r2SCAN predicts that Y<sub>2</sub>ScZr<sub>3</sub>N<sub>6</sub> (yttrium scandium zirconium nitride) in C2/m has an Y 4d projected DOS at the Fermi level (states/eV per Y atom) of 0.27, a Sc 3d projected DOS at the Fermi level (states/eV per Sc atom) of 0.32, a Zr 4d projected DOS at the Fermi level (states/eV per Zr atom) of 0.49 and a N 2p projected DOS at the Fermi level (states/eV per N atom) of 0.086.
r²SCAN+rVV10 gives Sc<sub>2</sub>HfSb<sub>3</sub> (scandium hafnium antimonide) in I4/mmm a total DOS at the Fermi energy calculated with SOC of 0.33 per eV per atom.
r2SCAN predicts that AsRh<sub>2</sub>Si in Pmn2<sub>1</sub> has an unscreened intraband plasma energy of 3.62 eV, a minimum unscreened plasma energy over polarizations of 2.42 eV, a lowest plasmon frequency of 20.33 eV, an absorptance averaged over the solar spectrum in the opaque limit of 53 %, a daylight transmission at 10 nm thickness of 22 % and a width of the hyperbolic region of 0.17 eV.
r²SCAN+rVV10 predicts that La3AsS5Br2 in #9 has an EFG tensor eigenvalue V<sub>zz</sub> for As of -16.9 ×10²¹ V/m², an EFG asymmetry parameter η at the As site of 0.11, an absolute value of eQV_zz/h at the arsenic nucleus of 127 MHz and a maximum arsenic nuclear quadrupole resonance (NQR) frequency of 63.6 MHz.
r2SCAN gives Ag<sub>10</sub>Ge<sub>4</sub>O<sub>13</sub> in P-1 a nearest-neighbour Ge–O distance of 1.72 Å and a nearest-neighbour Ag–O distance of 2.14 Å.
r²SCAN+U gives β-sodium titanium(III) diphosphate an E_above_hull of 0.0 meV/atom and a ρ<sub>calc</sub> of 2.98 g/cm³.
r2SCAN predicts that Fe3Co4Al in P4/mmm (remark: metallic, and in good metals electrons carry most of the heat) has an electronic contribution to the thermal conductivity (WF law, PBEsol, 300 K) of 170 W/m·K, a K/G of 1.67, a longitudinal wave velocity of 6.84 km/s, a v<sub>t</sub> of 3.95 km/s, an average sound speed v<sub>avg</sub> of 4.38 km/s, a Debye temperature of 579 K and a theoretical minimum κ<sub>L</sub> of 1.6 W/m·K.
r2SCAN gives CrNiPt2 in I4/mmm a formation energy of -0.30 eV atom⁻¹.